When Rh(NH₂)₃F₃ + NH₃ → Rh(NH₂)₄F₂ + HF (gas-phase protonolysis) is calculated with ωB97X-D3(BJ), the interatomic distance R(H-F) of the newly created bond in the second product is 0.93 Å and the BO_Mayer(H–F) of the new bond in product 2 is 0.97.
We ran ωB97X-D3(BJ) on the product-complex minimum on the gas-phase potential energy surface for the protolysis IrF₆ + CH₃SH → Ir(CH₃S)F₅ + HF (quartet) and found that its hydrogen–fluorine distance for the bond that the reaction forms is 0.96 Å and its Mayer bond order for the hydrogen–fluorine bond established in the course of the reaction is 0.88.
When the reactant complex of the gas-phase protolysis RuOF4 + (CH3)3CNH2 → RuO((CH3)3CNH)F3 + HF (singlet) is calculated with ωB97X-D3(BJ), the hydrogen–fluorine distance for the bond that the reaction forms is 2.15 Å and the Mayer bond order for the hydrogen–fluorine bond established in the course of the reaction is 0.00.
When the gas-phase protonolysis TS for MoF₅ + CH₃CH(CH₃)OH → Mo(CH₃CH(CH₃)O)F₄ + HF (doublet path) is calculated with ωB97X-D3(BJ), the interatomic distance R(H-F) of the incipient bond is 1.11 Å and the Mayer bond order of the developing hydrogen–fluorine bond is 0.55.